Computed values

compound & space group & functional & remark & mixing energy relative to InSe and AlSe in the P63/mmc structure [meV/atom] \\
\hline
Al5In3Se8 & Cm & PET-OMat-S (machine-learned potential) & doubtful: it includes the strain energy of another functional's geometry & -4.673 \\
ordered Al0.125In0.875Se & Cm, monoclinic & PET-OMat-S (machine-learned potential) & doubtful: it includes the strain energy of another functional's geometry & 3.632 \\